Calculated properties

| crystal | symmetry | case | functional | remark | E<sub>f</sub> [eV] |
|---|---|---|---|---|---|
| AgPtSc | P4/nmm | neutral Ag-site vacancy, 24-site supercell, all Δμ = 0 relative to the elemental phases | r2SCAN | - | 1.15 |
| Ba<sub>2</sub>BiNbO<sub>6</sub> | I4/m | neutral O-site vacancy (4-fold site), 40-site supercell, all Δμ = 0 relative to the elemental phases | HSE06 | doubtful: it includes the strain energy of another functional's geometry | 3.71 |
| Cl<sub>6</sub>NaTl<sub>2</sub>Y | R-3 | neutral antisite Tl on the Y sublattice, 40-site supercell, all Δμ = 0 relative to the elemental phases | r2SCAN | - | 7.13 |
| Ta2W5Mo | Pbam | neutral W vacancy (site 2 of 3), 32-atom cell, from the pure elements | r²SCAN+SOC | - | 4.93 |